Q: What does r2SCAN+rVV10 give for Fm-3m Au(111) on P63/mmc Ru(10-11)?
A: The work of separation per unit area is 3.54 J m-2, the shortest film–substrate distance is 2.68 Å and the V_CPD is 0.24 eV.

Task: estimate the r2SCAN+rVV10 result for CaCu5-type ThIr5(0001) with a B2 ErMg(111) overlayer.
Answer: work of separation per unit area 6.46 J m-2, shortest film–substrate distance 2.72 Å and V_CPD -2.63 eV

Q: What does r2SCAN+rVV10 give for cubic Rb3AuO(110) with a cubic ScPd3(110) overlayer?
A: The shortest film–substrate distance is 1.88 Å and the dipole-induced potential shift at the interface is 3.00 eV.

Task: estimate the r2SCAN+rVV10 result for orthorhombic SrGd2O4(001) with a monoclinic HfTe3(001) overlayer.
Answer: shortest film–substrate distance 2.09 Å and dipole-induced potential shift at the interface 1.40 eV